Calculations on Ca and Zr co-doped wurtzite AlN (12.5% and 12.5% of cation sites, respectively) (fully relaxed, single Al₃₆Ca₆Zr₆N₄₈ SQS) with r²SCAN+rVV10 yield an effective coordination number of N of 3.6 and a mean bond length of N of 1.932 Å.

With HSE, we obtain for a vacancy of O next to interstitial H in hexagonal La2O3 (P-3m1) (charge -2, spin 3/2, on the O site with 4 La at a mean 2.39 Å, about C3v symmetry, nucleus: La with 7 O at 2.35 to 2.86 Å and 1 H at 2.44 Å, 6.07 Å from the atom with the most spin) (remark: hardly checked against measurements for such a metal; the ground state is unsure; the orbital term is left out, and may be large; the isotropic part lacks core polarization) an isotropic ¹³⁹La hyperfine coupling a of 13.8 MHz and an axial ¹³⁹La hyperfine coupling b (A∥ = a + 2b) of 2.00 MHz.

Calculations on HBr adsorbate on dimerized Si₀.₅Ge₀.₅(100), 2×1 reconstruction, every dimer atom carrying exactly one H (molecular adsorption, coverage 0.82 nm⁻²) with r²SCAN+rVV10 (remark: one random arrangement of the alloy) yield a shortest nonbonded distance from adsorbate H to surface H of 1.81 Å and a largest change in Br-H bond length on adsorption of 0.015 Å.

Calculations on gaseous Ta(NH2)4 (name: tetraamidotantalum) with binary-encounter-Bethe (BEB) theory on Hartree-Fock orbitals with an ωB97M-V threshold (remark: not checked against measurements; Hartree-Fock's electronic state may differ from DFT's) yield a peak total electron-impact ionization cross section of 15.8 Å² and an electron energy at the peak of the ionization cross section of 75 eV.

With ωB97M-V//ωB97X-D3(BJ), we obtain for the gas-phase dissociative ionization e⁻ + GeMe2(tBu) → GeMe2 + tBu⁺ + 2 e⁻ (remark: not checked against measurements; a structure keeps a stray imaginary mode) a thermochemical threshold energy at 0 K of 8.26 eV.

With PBE0-D3(BJ)//ωB97X-D3(BJ), we obtain for the gas-phase dissociative ionization e⁻ + MoPhCl5 → MoPhCl4⁺ (rearranged) + Cl + 2 e⁻ (remark: not checked against measurements) a thermochemical threshold energy at 0 K of 8.80 eV.

Calculations on an O atom (bonded to 2 In and 1 Ga; 3.16 Å from the defect) at interstitial H (charge +1; as a hydroxyl; nearest metals Ga at 2.4 Å, Zn at 2.7 Å, In at 2.7 Å, Ga at 2.8 Å and In at 3.0 Å) in amorphous mixed oxide of indium, gallium and zinc in the atomic proportions 1:2:1 with r²SCAN (remark: not checked against measurements; a learned potential made the glass; without the cell's charged background, about 0.2 eV higher per unit of positive charge; with the core hole its sign may differ) yield an initial-state O 1s binding-energy shift (relative to its element's mean in the defect-free film) of -0.25 eV and an initial-state O 1s binding-energy shift (relative to the same atom without the defect) of 0.05 eV.

With r²SCAN on r²SCAN+rVV10 geometries, we obtain for a Ta atom (in C8H24N4Ta; bonded to 4 N, and to O of the surface) of the adsorbed product of the step O-H* + Ta(NMe2)5 → O-Ta(NMe2)4* + HNMe2 on α-cristobalite SiO2(101) with 4.9 single silanols per nm² (coverage 0.61 per nm²) (remark: the product may have lower forms) a Bader charge of Ta (ground state) of 2.61 e, a Bader charge of Ta (with the core hole, counting its charge) of 2.34 e and an adsorbate's gain of Bader electrons with the core hole (which overstates the charge transfer) of 0.18.

With RPBE ΔSCF on r²SCAN+rVV10 geometries, we obtain for a C atom (bonded to 2 H, N and C; one of 4 alike) of intact adsorbed Zr(NEtMe)4 on CoSi₂(111) without adsorbates, its outer trilayer consisting of one Co plane between two Si planes (areal coverage of 0.91 per square nanometer) (remark: its lab check passed, but had no case like this) a core-level C 1s binding energy (from the Fermi level, calibrated to one measured line) of 285.65 eV.

Calculations on N on O's site next to interstitial H in cubic Y2O3 (Ia-3) (in its lowest form at each charge) with DD-r²SCAN (remark: the pair may not be bound; not checked against measurements) yield a relaxation volume (charge +3, Fermi level at the valence band top) of 9.7 Å³ and a relaxation volume (charge +3, Fermi level at the conduction band bottom) of 23.7 Å³.

With r²SCAN, we obtain for layered La-doped Pca2₁ ZrO₂, La on 6.25% of cation sites filling adjacent cation planes ⊥ b in turn, with compensating vacancies on 1.56% of O sites (fully relaxed Zr₃₀La₂O₆₃ supercell) (remark: not checked against measurements) a lattice constant a of 5.318 Å, a lattice constant b of 5.101 Å and a lattice constant c of 5.139 Å.

Calculations on CH₃C(C)O* dissociation into CH₃CO* and C* on Ru(0001) with r²SCAN+rVV10//rev-vdW-DF2 (remark: the same calculation in rev-vdW-DF2 missed its lab check) yield an activation barrier from the adsorbed reactant of 0.46 eV.